Sc4FeOsTl2 (P4/mmm) by DFT (r2SCAN) → formation energy from the elements -0.34 eV atom⁻¹
Sc2CoAl4Si2 (I4/mmm) by DFT (r2SCAN) → average volume per atom 16.4 Å³/atom
NaAlSn2 (P212121) by DFT (PBE) → crystal density 4.24 g/cm^3, energy above the convex hull of competing phases 4 meV atom⁻¹, cohesive energy (E_coh) 2.82 eV atom⁻¹
Ba2Ir2Cd (Immm) by DFT (r2SCAN) → magnetic moment per atom 0.00 μB/atom
LiSbO2 (P21/c) by DFT (PBE) → crystal density 4.22 g/cm^3, energy above the convex hull of competing phases 8 meV atom⁻¹, cohesive energy (E_coh) 4.25 eV atom⁻¹
demicheleite-(I) (BiSI) by r²SCAN+rVV10 → crystal density 6.05 g/cm^3, energy above the convex hull of competing phases 22 meV atom⁻¹, cohesive energy (E_coh) 2.84 eV atom⁻¹; vs expt.: density 6.75 g/cm³ (paraelectric phase I, X-ray density)
LiTaS2 (R3m) by DFT (r2SCAN) → magnetic moment per atom 0.00 μB/atom
Ru2ZnB2 (I41/amd) by DFT (r2SCAN) → crystal density 9.11 g/cm^3, energy above the convex hull of competing phases 100 meV atom⁻¹, cohesive energy (E_coh) 5.50 eV atom⁻¹, N(EF) 0.41 per eV per atom
YMg2B6 (Pmma) by DFT (r2SCAN) → formation energy from the elements -0.37 eV atom⁻¹
Cs3AgI4 (P-421c) by r²SCAN+rVV10 → average volume per atom 44.9 Å³/atom
AlBO3 (P6322) by DFT (r2SCAN) → calculated bandgap energy 4.39 eV
CrTiCl6 (R3) by r²SCAN+U → maximum local magnetic moment 2.75 μ_B, magnetisation μ0M 0.00 T, energy advantage of parallel spin alignment over the best alternative arrangement -2 meV per magnetic atom